First-principles data

According to DD-RSH-CAM, a nitrogen-on-oxygen substitution (N(O)) in cubic BaZn₃Sn₄O₁₂ (Im3̄) has a (2+/0) CTL above the VBM of 1.95 eV, a (2+/0) CTL below the CBM of 2.16 eV, a (0/−) CTL above the VBM of 3.13 eV and a (0/−) CTL below the CBM of 0.98 eV.